We ran HLE16 on an ultrathin sheet of monoclinic Bi2S3Sb4Te6 (space group Cm) (1-layer slab) (remark: doubtful) and found that its ionization potential is 6.4 eV. We ran MS0 on Mo replacing Pd (MoPd) in MoSi2-type PdTi2 (space group I4/mmm) (1 out of 9) (remark: doubtful: it includes the strain energy of another functional's geometry) and found that its substitution energy is 1.2 eV. When Mn2ZrWO8 (space group Cmmm) is calculated with HSEsol (remark: not the ground state), the calculated VBM–CBM gap is 2.5 eV. When the (100) surface of SrRuRhP2 (space group I-4m2) (5.9 Å film) is calculated with r2SCAN, the N(E) within ~0.2 eV of EF is 0.674 states/eV per atom. We ran HSE06 on the (101) surface of Fe3Co2 (space group P4/mmm) (11.0 Å film) (remark: doubtful: it includes the strain energy of another functional's geometry) and found that its E_surf is 2.7 J m-2. When Cr replacing Al (CrAl) in cubic AlNbRu2 (space group Fm-3m) (1 out of 8) is calculated with r2SCAN, the N(E) within ~0.4 eV of EF is 0.186 states/eV per atom, the spin polarization near the Fermi level is 59.04 %, the total spin magnetic moment of the cell is 3 Bohr magnetons and the maximum spin magnetic moment on a single atom is 2.948 Bohr magnetons. We ran rev-vdW-DF2 on a neutral interstitial C atom (C_i) in tetragonal Cu3GaPd4 (space group I4/mmm) (32-site supercell) and found that its N(E) within ~0.4 eV of EF is 0.363 states/eV per atom. We ran LDA on the (010) surface of orthorhombic Cu2GeS2Se (space group Imm2) (22.4 Å thick layer) and found that its N(E) within ~0.2 eV of EF is 0.045 states/eV per atom. We ran r2SCAN on Sn replacing Ga (SnGa) (site 2 of 3) in trigonal As2Ga3In3N4 (space group P3m1) (1 out of 9) and found that its substitution energy is 0.8 eV. When a neutral Ta-on-Li antisite defect (TaLi) in cubic AlIrLiTa (space group F-43m) (32-site supercell) is calculated with HSE06, the calculated occupied-unoccupied gap is 0.000 eV and the maximum spin magnetic moment on a single atom is 0.798 Bohr magnetons. We ran r2SCAN on Sb substituting for Si (8-fold site) in Ru5Si3 (space group Pbam) (1 in 12) and found that its cell parameter a is 5.291 Å, its lattice constant b is 9.880 Å, its cell parameter along the c axis is 4.035 Å, its mean distance between the dopant and its 8 nearest neighbours is 2.566 Å and its atomic volume change ΔΩ/Ω0 is 2.530 %. When Mo substituting for V in Sr3V2O8 (space group R-3m) (1 in 4) is calculated with r2SCAN, the substitution energy is 3.3 eV. When cubic Br3Ca3Sb (space group Pm-3m) is calculated with LDA, the calculated max. energy gap near EF is 1.528 eV and the calculated occupied-unoccupied gap is 1.528 eV. When Cr replacing Co (CrCo) in cubic Co2Ta (space group Fd-3m) (1 out of 16) is calculated with HSE06, the N(E) within ~0.4 eV of EF is 0.543 states/eV per atom and the spin polarization near the Fermi level is 31.90 %. We ran optB88-vdW on Al replacing Ti (AlTi) in monoclinic S3Ti (space group P2_1/m) (1 out of 8) and found that its calculated occupied-unoccupied gap is 0.000 eV. We ran optB88-vdW on orthorhombic Cd6Se5Te (space group Pmm2) and found that its calculated occupied-unoccupied gap is 0.159 eV.